{"compound": "Ir2Sc3", "space_group": "I4/mmm", "method": "r2SCAN+rVV10", "mass per unit volume [g/cc]": 9.21, "E_hull (compound itself excluded from the hull) [meV/atom]": 60, "crystal binding energy relative to isolated atoms [eV per atom]": 6.45, "Fermi-level density of states [per eV per atom]": 0.50}
{"compound": "TmZn3", "space_group": "Pnma", "method": "r2SCAN", "mass per unit volume [g/cc]": 8.72, "E_hull (compound itself excluded from the hull) [meV/atom]": -10, "Fermi-level density of states [per eV per atom]": 0.39}
{"compound": "NaCrW2O8", "space_group": "P2/c", "method": "r2SCAN+U", "mass per unit volume [g/cc]": 6.81, "E_hull (compound itself excluded from the hull) [meV/atom]": -8}
{"compound": "MgN2Zr", "space_group": "I4_1/amd", "method": "r2SCAN", "mass per unit volume [g/cc]": 5.21, "E_hull (compound itself excluded from the hull) [meV/atom]": -112, "crystal binding energy relative to isolated atoms [eV per atom]": 5.85}
{"compound": "O6Rh2U", "space_group": "P4_2/mnm", "method": "r2SCAN", "mass per unit volume [g/cc]": 8.43, "E_hull (compound itself excluded from the hull) [meV/atom]": -43, "crystal binding energy relative to isolated atoms [eV per atom]": 5.70}
{"compound": "Ge2O7Sr3", "space_group": "I4/mmm", "method": "r2SCAN", "mass per unit volume [g/cc]": 5.93, "E_hull (compound itself excluded from the hull) [meV/atom]": 76, "crystal binding energy relative to isolated atoms [eV per atom]": 5.33}
{"compound": "GaNV2 MAX phase", "method": "r2SCAN", "mass per unit volume [g/cc]": 6.60, "E_hull (compound itself excluded from the hull) [meV/atom]": -6, "crystal binding energy relative to isolated atoms [eV per atom]": 5.09, "Fermi-level density of states [per eV per atom]": 0.68}
{"compound": "ScNiCu2", "space_group": "I4/mmm", "method": "r2SCAN", "mass per unit volume [g/cc]": 7.25, "E_hull (compound itself excluded from the hull) [meV/atom]": 58, "crystal binding energy relative to isolated atoms [eV per atom]": 4.37, "Fermi-level density of states [per eV per atom]": 0.43}